First-principles data

formula, symmetry, case, method, remark, ionization potential [eV]
TaMoReS6, -, "neutral Mo on the S site (next to 1 Re and 2 Ta) in a sheet, supercell size: 27 atoms", DFT-LDA, doubtful, 5.30
AuGaSe2(1 0 1), I-42m, 15.4 Å thin film, HISS, -, 6.85
InGaAl3P5, R3m, "(11-20) surface, 3.9 Å film", r2SCAN meta-GGA, -, 6.10
SrGaTaO5(1 1 0), C2/c, 10.4 Å thin film, r2SCAN meta-GGA, -, 6.06
TiPtO4(1 1 0), I4_1md, 13.8 Å thin film, HSE12+SOC, -, 8.29
RbTlI2(11-20), R3m, 14.7 Å thin film, r2SCAN meta-GGA, -, 5.30
NiMoO4 (nickel molybdate), Cmcm, "(1 1 0) face, 9.4 Å thin film", HSE06 hybrid DFT, -, 6.32
Pb2HgO2Cl2, C2/m, "sheet, 1 layer", TPSS, -, 6.06